Computed values

Task: estimate the a calculation of effective masses (r2SCAN on HSE06+D3's structure, without spin-orbit coupling) result for monoclinic TaNbO4Br2 in Pm, #6 (remark: or more).
Answer: electron effective mass in the heaviest direction 50 mₑ

Task: estimate the a calculation of effective masses (r2SCAN on HSE06's structure, without spin-orbit coupling) result for Dion–Jacobson layered perovskite RbSr2Ta3O10 (remark: or more).
Answer: electron effective mass in the heaviest direction 50 mₑ and m_h* along the heaviest direction 50 mₑ

Q: What does r2SCAN+rVV10 give for GeBr·H2O in Cm (remark: or more)?
A: The electron effective mass in the heaviest direction is 50 mₑ and the m_h* along the heaviest direction is 50 mₑ.

Task: estimate the DFT (r2SCAN) result for Ga3AsS3 in Pc.
Answer: electron effective mass in the heaviest direction 0.26 mₑ, splitting between the lowest and next conduction bands at the conduction band minimum 0.64 eV, hole DOS mass 1.98 mₑ, m_h* along the lightest direction 0.56 mₑ, m_h* along the heaviest direction 5.44 mₑ and VB1–VB2 splitting at the VBM 0.22 eV

Task: estimate the DFT (r2SCAN) result for Bi2WO6 in Pca21 (remark: or more).
Answer: electron effective mass in the heaviest direction 50 mₑ

Q: What does DFT (r2SCAN) give for dolomite-type BaTi(BO3)2 in R-3 (remark: or more)?
A: The electron effective mass in the heaviest direction is 50 mₑ.

Task: estimate the DFT (r2SCAN) result for SrZrN2 in P4/nmm (remark: or more).
Answer: electron effective mass in the heaviest direction 50 mₑ

Task: estimate the r2SCAN+rVV10 result for monoclinic molybdenum dibromide dioxide in Cc, #9 (remark: or more).
Answer: electron effective mass in the heaviest direction 50 mₑ

Task: estimate the a calculation of effective masses (r2SCAN on HSE06+D3's structure, without spin-orbit coupling) result for monoclinic ordered HfSe0.4S2.6 in P21/m, #11 (remark: or more).
Answer: electron effective mass in the heaviest direction 50 mₑ

Task: estimate the r2SCAN+rVV10 result for NbO2Br in P4/nmm (remark: or more).
Answer: electron effective mass in the heaviest direction 50 mₑ and m_h* along the heaviest direction 50 mₑ

Task: estimate the a calculation of effective masses (r2SCAN on HSE06's structure, without spin-orbit coupling) result for Ca2TiO4 in I4/mmm (remark: or more).
Answer: electron effective mass in the heaviest direction 50 mₑ

Task: estimate the a calculation of effective masses (r2SCAN on HSE06's structure, without spin-orbit coupling) result for LiCa2Ta3O10 in I-4m2 (remark: or more).
Answer: electron effective mass in the heaviest direction 50 mₑ and m_h* along the heaviest direction 50 mₑ

Q: What does r2SCAN+rVV10 give for Mg2P2Se6 in R-3 (remark: or more)?
A: The electron effective mass in the heaviest direction is 50 mₑ and the m_h* along the heaviest direction is 50 mₑ.

Q: What does r2SCAN+rVV10 give for ZrNI in R-3m (remark: or more)?
A: The electron effective mass in the heaviest direction is 50 mₑ.

Q: What does r2SCAN+rVV10 give for orthorhombic Hf2ZrN3I3 in Pmmn, #59 (remark: or more)?
A: The electron effective mass in the heaviest direction is 50 mₑ.

Q: What does DFT (r2SCAN) give for rhombohedral scandium oxychloride in R-3m, #166 (remark: or more)?
A: The electron effective mass in the heaviest direction is 50 mₑ.

Q: What does a calculation of effective masses (r2SCAN on HSE06+D3's structure, without spin-orbit coupling) give for rhombohedral hafnium nitride chloride in R-3m, #166 (remark: or more)?
A: The electron effective mass in the heaviest direction is 50 mₑ.

Q: What does DFT (r2SCAN) give for rhombohedral WSi2N4 in R3m, #160 (remark: or more)?
A: The electron effective mass in the heaviest direction is 50 mₑ and the VB1–VB2 splitting at the VBM is 3.00 eV.

Task: estimate the DFT (r2SCAN) result for monoclinic Ba16Re6O37 in C2/m, #12 (remark: or more).
Answer: electron effective mass in the heaviest direction 50 mₑ and m_h* along the heaviest direction 50 mₑ

Q: What does r2SCAN+rVV10 give for trigonal Pb5Bi2S8 in P-3m1, #164 (remark: or more)?
A: The electron effective mass in the heaviest direction is 50 mₑ.

When WO3 (P21/c) is measured, the electron mass is 0.9 m_e (298 K, approximate value).
Q: What does a calculation of effective masses (r2SCAN on HSE06's structure, without spin-orbit coupling) give for tetragonal tungsten trioxide in P4/nmm, #129 (remark: or more)?
A: The electron effective mass in the heaviest direction is 50 mₑ and the m_h* along the heaviest direction is 50 mₑ.

Task: estimate the r2SCAN+rVV10 result for tetragonal BaLaCrS4 in I4mm, #107 (remark: or more).
Answer: electron effective mass in the heaviest direction 50 mₑ

Q: What does DFT (r2SCAN) give for TlBa2Nb3O10 in P4/mmm (remark: or more)?
A: The electron effective mass in the heaviest direction is 50 mₑ and the m_h* along the heaviest direction is 50 mₑ.

Task: estimate the r2SCAN+rVV10 result for tetragonal CsAuI3 perovskite in I4/mmm (remark: or more).
Answer: electron effective mass in the heaviest direction 50 mₑ and max(m_e*, m_h*) over all directions 50 mₑ

Task: estimate the r2SCAN+D4 result for monoclinic Zr2PNI2 in P21/m, #11 (remark: or more).
Answer: electron effective mass in the heaviest direction 50 mₑ

Task: estimate the DFT (r2SCAN) result for monoclinic ZrBrCl in C2/m, #12 (remark: or more).
Answer: electron effective mass in the heaviest direction 50 mₑ

Q: What does DFT (r2SCAN) give for orthorhombic RbPb2Ta3O10 in Amm2, #38 (remark: or more)?
A: The electron effective mass in the heaviest direction is 50 mₑ and the m_h* along the heaviest direction is 50 mₑ.

Task: estimate the r2SCAN+D4 result for orthorhombic molybdenum trioxide in C2221, #20 (remark: or more).
Answer: electron effective mass in the heaviest direction 50 mₑ and m_h* along the heaviest direction 50 mₑ

Q: What does a calculation of effective masses (r2SCAN on HSE06+D3's structure, without spin-orbit coupling) give for trigonal In2ZrS4Cl2 in P-3m1, #164 (remark: or more)?
A: The electron effective mass in the heaviest direction is 50 mₑ.

Q: What does r2SCAN+rVV10 give for trigonal ordered MnI1.5Br0.5 in P3m1, #156 (remark: or more)?
A: The electron effective mass in the heaviest direction is 50 mₑ and the m_h* along the heaviest direction is 50 mₑ.